Calculated properties

The Na(Al) defect in monoclinic Al3YN4 (space group Cm, no. 8) (ordered compound, not a random alloy, Wyckoff site 2a, 4 × N at d_avg = 1.95 Å) was studied in DD-RSH-CAM (remark: this charge state isn't settled), where its distance from the Na atom to its nearest neighbour, N (charge +4) equals 2.24 Å, its displacement of the Na atom from the lattice site (charge +4) equals 1.66 Å, its distance from the Na atom to its nearest neighbour, N (charge 0) equals 2.18 Å, its displacement of the Na atom from the lattice site (charge 0) equals 0.62 Å, its distance from the Na atom to its nearest neighbour, N (charge -1) equals 2.23 Å and its displacement of the Na atom from the lattice site (charge -1) equals 0.23 Å.

Within r²SCAN, the Na(i) defect in wurtzite aluminum nitride (space group P6_3mc, no. 186) is found to have a distance from the Na atom to its nearest neighbour, N (charge +1) of 2.10 Å.

Na on In's site in InAl7N8 (space group Cm) (an ordered alloy) was studied in HSE06 (remark: this charge state isn't settled), where its distance from the Na atom to its nearest neighbour, N (charge +4) equals 2.31 Å, its displacement of the Na atom from the lattice site (charge +4) equals 1.37 Å, its distance from the Na atom to its nearest neighbour, N (charge -1) equals 2.14 Å, its displacement of the Na atom from the lattice site (charge -1) equals 0.06 Å, its distance from the Na atom to its nearest neighbour, N (charge -2) equals 2.14 Å and its displacement of the Na atom from the lattice site (charge -2) equals 0.01 Å.

Within HSE06, the Na(Ga) defect in monoclinic Al7GaN8 (space group Cm, no. 8) (alloy with an ordered atomic arrangement) (remark: this charge state isn't settled) is found to have a distance from the Na atom to its nearest neighbour, N (charge +1) of 2.18 Å, a displacement of the Na atom from the lattice site (charge +1) of 0.08 Å, a distance from the Na atom to its nearest neighbour, N (charge -1) of 2.15 Å, a displacement of the Na atom from the lattice site (charge -1) of 0.03 Å, a distance from the Na atom to its nearest neighbour, N (charge -2) of 2.16 Å and a displacement of the Na atom from the lattice site (charge -2) of 0.01 Å.